Calculated properties

With MACE-MPA-0 (machine-learned potential), we obtain for orthorhombic ScAsO₄ (space group Cmmm) a shear modulus (Hill average) of 92.81 GPa, a Young's modulus (Hill average) of 235.3 GPa, a Poisson's ratio (Hill average) of 0.268, a longitudinal speed of sound in a polycrystal of 7.962 km/s, a transverse speed of sound in a polycrystal of 4.483 km/s and an elastic Debye temperature of 667.3 K.
With PET-OMat-S (machine-learned potential), we obtain for BeHg2Zn2Te5 (space group R3m) a shear modulus (Hill average) of 18.23 GPa, a Young's modulus (Hill average) of 47.40 GPa, an elastic constant C11 of 63.48 GPa, an elastic constant C12 of 26.15 GPa, an elastic constant C13 of 24.32 GPa and an elastic constant C33 of 80.50 GPa.
Calculations on tetragonal ordered Mg₀.₇₅Zn₀.₂₅ZrBi (space group I4mm) with PET-OMAD-S (machine-learned potential) yield a shear modulus (Hill average) of 28.38 GPa, a Young's modulus (Hill average) of 72.50 GPa, a highest zone-centre vibration of the computed cell of 235.8 cm⁻¹, an energy of mixing from MgZrBi and ZnZrBi in the P4/nmm structure of 10.26 meV/atom, a Poisson's ratio (Hill average) of 0.278 and a longitudinal speed of sound in a polycrystal of 3.437 km/s.
Calculations on cubic Ca₄Sc₆O₁₃ (space group I4̄3m) with DFT (PBEsol) yield a shear modulus (Hill average) of 20.26 GPa, a Young's modulus (Hill average) of 55.87 GPa, an elastic constant C11 of 100.3 GPa, an elastic constant C12 of 65.00 GPa and an elastic constant C44 of 22.22 GPa.
Calculations on monoclinic NbTaC (space group P2₁/m) with SevenNet-0 (machine-learned potential) yield a shear modulus (Hill average) of 67.42 GPa, a Young's modulus (Hill average) of 184.5 GPa, a Poisson's ratio (Hill average) of 0.368, a longitudinal speed of sound in a polycrystal of 5.386 km/s, a transverse speed of sound in a polycrystal of 2.459 km/s and an elastic Debye temperature of 340.8 K.
Calculations on tetragonal ordered ZnSe₀.₂Te₀.₈ (space group I4̄) with Stillinger-Weber (force field) yield a shear modulus (Hill average) of 24.67 GPa, a Young's modulus (Hill average) of 65.34 GPa, an elastic constant C11 of 92.61 GPa, an elastic constant C12 of 46.69 GPa, an elastic constant C13 of 48.24 GPa and an elastic constant C33 of 86.54 GPa.
With MACE-MPA-0 (machine-learned potential), we obtain for orthorhombic NiPdAgIn (space group Pmmm) a shear modulus (Hill average) of 42.45 GPa, a Young's modulus (Hill average) of 113.3 GPa, a Poisson's ratio (Hill average) of 0.335, a longitudinal speed of sound in a polycrystal of 4.127 km/s, a transverse speed of sound in a polycrystal of 2.057 km/s and an elastic Debye temperature of 272.4 K.
Calculations on trigonal Ge₇C₉ (space group P3m1) with DFT (PBEsol) yield a shear modulus (Hill average) of 134.9 GPa, a Young's modulus (Hill average) of 324.8 GPa, an elastic constant C11 of 378.7 GPa, an elastic constant C12 of 124.2 GPa, an elastic constant C13 of 32.93 GPa and an elastic constant C33 of 509.6 GPa.